Computed values

NbMn2Te6 (C2/m), in the NbTi2Te6 lattice | HSE06 hybrid DFT | density of electronic states g(E) within roughly 0.2 eV on either side of the Fermi level: 0.385 states/eV per atom | spin polarization near the Fermi level: 73.18 % | maximum local spin moment: 4.050 μB